Formula	Case	Theory	Remark	Reaction energy for chemisorption from the gas, with reaction at the surface (negative = exothermic) [eV]
MeCHO adsorbed on Si(100)-(2×1), with one H on each dimer atom	coverage 0.85 per nm², reacted: C2H5O (with H from the surface, on Si)	r²SCAN+rVV10	not checked against measurements; other products may be lower	-1.84
C2H4/a-SiO2 with 4.1 surface Si-CH3 groups per nm²	coverage 0.69 per nm², reacted: C3H7 (with CH3 from the surface, on Si)	RPBE-D3//r²SCAN+rVV10	not checked against measurements; one small patch, and a learned potential made the glass; other products may be lower	-1.09
HBr adsorbed at aminated monoclinic HfO2(001) (bridging NH2: 3.8 nm⁻², bridging OH: 3.8 nm⁻²)	coverage 0.95 per nm², reacted: split into Br (on Hf) and H (on O), 1 Br-H bond opened	r²SCAN+rVV10	not checked against measurements; the surface is metastable, as it has a lower form; other products may be lower	-1.54
adsorbed HBr on the clean p(2×2)-reconstructed Si0.5Ge0.5(100) surface with buckled dimers	coverage 0.82 per nm², reacted: split into Br (on Si) and H (on Ge), 1 Br-H bond opened	rev-vdW-DF2//r²SCAN+rVV10	the same calculation in r2SCAN+rVV10 missed its lab check; one random arrangement of the alloy; other products may be lower	-2.16